According to r2SCAN+rVV10, monoclinic Ag<sub>3</sub>BiTe<sub>4</sub> (C2/m, No. 12) has an E<sub>f</sub> of -0.1 eV per atom.
According to r2SCAN, tetragonal Cu<sub>2</sub>CdSiSe<sub>4</sub> (I-42m, No. 121) has an E<sub>f</sub> of -0.5 eV per atom.
According to r2SCAN, KSrBiWO6 (P42/nnm) has an E<sub>f</sub> of -2.3 eV per atom.
According to PBEsol, hexagonal MgZr<sub>6</sub>Sn (P-6m2, No. 187) has an E<sub>f</sub> of -0.2 eV per atom.
At the r2SCAN level, hexagonal Tl<sub>3</sub>NbO<sub>4</sub> (P6<sub>3</sub>, No. 173) shows an E<sub>f</sub> of -1.7 eV per atom.
According to r2SCANh, Ga28Al3SbO48 (P1) has an E<sub>f</sub> of -2.2 eV per atom.
At the r2SCAN level, Mn2Ru3Ga4 (P-3m1) shows an E<sub>f</sub> of -0.2 eV per atom.
According to r2SCAN, tetragonal LaNiGeH (P4/nmm, No. 129) has an E<sub>f</sub> of -0.7 eV per atom.
According to r2SCAN, monoclinic Sr<sub>5</sub>CaO<sub>6</sub> (C2/m, No. 12) has an E<sub>f</sub> of -3.0 eV per atom.
At the r2SCAN+rVV10 level, trigonal MoTeSe (P-3m1, No. 164) shows an E<sub>f</sub> of -0.5 eV per atom.
According to r2SCAN+rVV10, orthorhombic Tl<sub>5</sub>Nb<sub>2</sub>S<sub>4</sub>Cl<sub>9</sub> (Immm, No. 71) has an E<sub>f</sub> of -1.3 eV per atom.
According to r2SCAN, monoclinic Rb<sub>2</sub>Au<sub>3</sub>Ga<sub>2</sub> (P2<sub>1</sub>/c, No. 14) has an E<sub>f</sub> of -0.3 eV per atom.
According to r2SCAN+rVV10, cubic CoScTe (F-43m, No. 216) has an E<sub>f</sub> of -0.8 eV per atom.
According to r2SCAN, hexagonal GaTi<sub>4</sub>N<sub>3</sub> (P6<sub>3</sub>/mmc, No. 194) has an E<sub>f</sub> of -1.7 eV per atom.
At the r2SCAN+rVV10 level, La3Sb2S (Fddd) shows an E<sub>f</sub> of -1.8 eV per atom.
At the PBEsol level, Ca2Rh3Sb (R-3m) shows an E<sub>f</sub> of -0.6 eV per atom.